Simulation summary

Calculations on interstitial Fe diffusion in tantalum nitride (P-62m) with PBEsol on r²SCAN geometries (remark: not checked against measurements; may not be converged with the cell's size; a lower path may be missing) yield a solution energy at the highest saddle (against bulk Fe) of 7.48 eV.
With PBEsol on r²SCAN geometries, we obtain for Rh migration by the interstitial mechanism in HfB2 (P6/mmm) (remark: not checked against measurements; may not be converged with the cell's size) a solution energy at the highest saddle (against bulk Rh) of 11.21 eV.